{"compound": "cassiterite (SnO2)", "method": "HSE06, corrected for spin-orbit coupling", "computed Eg (direct) [eV]": 2.94, "expt.": "band gap 3.5 eV (approximate)"}